Simulation summary

formula & symmetry & theory & shear modulus of elasticity [GPa] & elastic modulus (E) [GPa] \\
\hline
triclinic hafnium oxide (Hf$_{12}$O$_{23}$) & P1, #1 & r²SCAN & 45 & 125 \\
monoclinic Ge$_{2}$Sb & C2/m, #12 & r²SCAN & 25 & 62 \\